| compound | space group | method | formation energy [eV/atom] |
|---|---|---|---|
| F1 Li4 N1 O3 U1 | Cm, no. 8 | r2SCAN meta-GGA | -2.46 |